{"compound": "mercury(II) bromide iodide (HgIBr)", "space_group": "#36", "system": "(201)-oriented surface", "method": "r²SCAN+rVV10", "surface energy [J m-2]": 0.17}
{"compound": "Zr3Cu3Sn3H2", "space_group": "P-62m", "system": "(30-32) surface", "method": "r2SCAN meta-GGA", "CH₄ adsorption energy ΔE_ads in the molecular state from r2SCAN [eV]": -0.31}
{"compound": "NiZn₄Zr", "space_group": "#160", "method": "r2SCAN meta-GGA", "atomic volume [Å³ per atom]": 14.6}
{"compound": "Ba2HfTiO6", "space_group": "Fm-3m", "method": "r²SCAN+rVV10", "bulk modulus K [GPa]": 181}